Computed values

[optB88-vdW] LaScPd10Ge4 (C2/m) (remark: doubtful: it includes the strain energy of another functional's geometry): energy of mixing ΔE_mix (reference states: ScPd5Ge2 and LaPd5Ge2, both in space group Immm) = 4.714 meV per atom